Simulation summary

Formula; Symmetry; System; Functional; Remark; Result
Nb3ScN3; Pm-3m; spin-orbit: if heavy; r2SCAN with the coupling to phonons; -; γ (r2SCAN, with SOC correction if any) 7.91 mJ/(mol K²)
Cd5Nd2S8; P2/m; -; r2SCAN; 4f levels left out; computed band gap 1.44 eV
Be3GeAs2Te2; P-4m2; -; r2SCAN; -; enthalpy of formation -0.35 eV/atom
SnRa3; Pnma; -; r2SCAN; -; enthalpy of formation -0.40 eV/atom
Mn3MoB4; Cmc2_1; -; r2SCAN; -; enthalpy of formation -0.43 eV/atom
Sb5Te4; P-3m1; start: r²SCAN; G0W0 from r2SCAN; -; "G0W0 quasiparticle lifetime of electrons 2 eV above the Fermi level 7.7 fs; G0W0 electron inelastic scattering length at 2 eV 5.2 nm; τ_h at 2 eV (G₀W₀) 13.5 fs; inelastic scattering length of holes at 2 eV in the G0W0 approximation 10.3 nm; G0W0 electron inelastic scattering length at 5 eV 2.2 nm"
YMnAsO6; P312; temperature: 300; Boltzmann equation in r2SCAN; -; "mean phonon Γ/ω at room temperature (r2SCAN BTE) 0.91 %; wave-like tunneling fraction of the lattice thermal conductivity at room temperature from the Boltzmann transport equation with r2SCAN 1.62 %"
emplectite CuBiS2; -; temperature: 300, mass of: S, mass: 127.6; Boltzmann equation in r2SCAN+rVV10, with S's mass set to 127.6; -; "relative coherence contribution to the lattice thermal conductivity at room temperature (BTE, r2SCAN, one element's mass changed) 5.17 %; 4-phonon to total scattering rate ratio τ_4ph⁻¹/τ_tot⁻¹ for heat-carrying modes with one element's mass rescaled (phonon BTE, r2SCAN, 300 K) 11.1 %; phonon MFP at 50% κ_L accumulation at room temperature from the r2SCAN BTE with the atomic mass of one element modified 44.3 nm; κ_L along a at room temperature (BTE, r2SCAN, one element's mass modified) 2.06 W/m·K; phonon thermal conductivity along the b axis at room temperature from r²SCAN Boltzmann transport calculations with the mass of one atomic species modified 2.68 W/m·K; lattice thermal conductivity along the c axis at room temperature (BTE, r2SCAN, one element's mass modified) 1.26 W/m·K"
SnCa2GeTe4; Imma; -; r2SCAN+rVV10; -; "shear modulus of elasticity 28 GPa; Young's modulus 70 GPa"
SnZnNaSb; P2_12_12_1; (010) surface plane; r2SCAN; perhaps lowered by a distortion; E_surf 0.49 J m-2
Ga3PdLa3Si2; P-62m; -; r2SCAN; -; "shear modulus of elasticity 49 GPa; Young's modulus 123 GPa"
SnBaS3; Pnma; temperature: 900, bands: hse06, carriers: holes, doping: 19; strained cells' levels (r2SCAN, without spin-orbit coupling); -; hole deformation potential 1.7 eV